DFT results

Formula & Space group & System & Functional & Remark & Result \\
\hline
Ca2MoO5 & C2, #5 & (1 0 0) face, 4.3 Å film & MGGAC & - & VBM depth below vacuum 5.08 eV \\
InGa2BAs4 & R3m, #160 & (11-20) face, 3.9 Å film & HSE06 & doubtful: it includes the strain energy of another functional's geometry & surface energy 0.31 J/m² \\
Sr2TiO3F2 & P4/nmm, #129 & (1 0 0) face, 7.5 Å film & r2SCAN & - & surface energy 0.66 J/m² \\
Ca2CoNiN2 & Pmmm, #47 & neutral interstitial helium (He(i)), 24-atom cell, from the pure elements & PBEsol & doubtful & energy of formation 1.89 eV \\
Fe4CoPd2Ni & P4/mmm, #123 & - & r2SCAN & - & near-Fermi-level density of states (DOS, window half-width ≈ 0.4 eV) 0.696 states/eV per atom; spin polarization near the Fermi level -62.48 %; largest local magnetic moment (spin contribution) 2.983 Bohr magnetons \\
Sc3MnAl3Si2 & P-62m, #189 & (10-10) face, 22.8 Å film & SevenNet-0 (machine-learned potential) & not the ground state & surface energy 1.40 J/m² \\
Ti5Co2 & C2/c & - & LDA & doubtful: the average over energy may be far from the value at the Fermi level itself, and can even change the other way & near-Fermi-level density of states (DOS, window half-width ≈ 0.4 eV) 1.094 states/eV per atom \\
Cd2HgZn2Se5 & R3m, #160 & (11-20) face, 6.3 Å film & LDA & - & VBM depth below vacuum 5.70 eV \\
BiIn3S6 & P2_1/m, #11 & - & PBEsol & - & cell volume per atom 23.0 Å3/atom \\
Pd2AuCu3 & P4/mmm, #123 & (1 1 0) face, 8.6 Å film & HSE06 & doubtful & WF 4.86 eV \\
Sn2Ge3SeTe4 & Imm2, #44 & (1 0 0) face, 4.2 Å film & TM & doubtful: it includes the strain energy of another functional's geometry & surface energy 0.29 J/m² \\
Ga2AlP2As & Pmm2, #25 & - & WC & - & theoretical largest E_g near the Fermi energy 1.262 eV; theoretical occupied-unoccupied gap 1.262 eV \\